Ga2AgCa3 (P4/mmm) was studied in r²SCAN, where its G equals 26.1 GPa, its elastic modulus equals 64.9 GPa, its Poisson ratio (ν) equals 0.24, its density equals 4.15 g/cc, its inverse volume compressibility equals 41.7 GPa and its elastic anisotropy index Aᵁ equals 0.77.
SnPd2Mg2 (P4/mbm) was studied in r²SCAN, where its G equals 32.2 GPa, its elastic modulus equals 86.5 GPa, its Poisson ratio (ν) equals 0.34, its density equals 7.06 g/cc, its inverse volume compressibility equals 87.4 GPa and its elastic anisotropy index Aᵁ equals 1.3.